Compound & Case & Functional & Remark & net number of Nb atoms deposited per unit area per cycle at 400 °C [atoms/nm²] & net number of Si atoms deposited per unit area per cycle at 400 °C [atoms/nm²] \\
\hline
thermal atomic layer deposition of NbSi$_{2}$ on the silicon-terminated (10-12) surface of NbSi$_{2}$ from Nb(N(CH$_{3}$)$_{2}$)5 followed by SiH$_{3}$N(CH$_{3}$)$_{2}$ & doses: 10 Pa for 2 s then 100 Pa for 10 s, with 5 s purges & a mean-field microkinetic model on r2SCAN+rVV10//rev-vdW-DF2 (worse than guessing on published processes) & this model missed its lab check; growth from the precursor alone may be false; the model has no sink for the precursor's carbon, so any that stays limits growth; saturation is unsure, as dense layers rebuild the surface; no growth of NbSi2, with solid C favoured; that may be false, as this functional puts deposition too far uphill & 0.051 & 0.10 \\